compound, case, method, remark, result
GeSb2Se4, 2D sheet, r²SCAN, doubtful, electron affinity 5.55 eV
titanium(IV) selenide (TiSe2), 2D sheet, GFN1-xTB (tight binding), doubtful: so small a gap may close between the k-points, theoretical energy gap 0.03 eV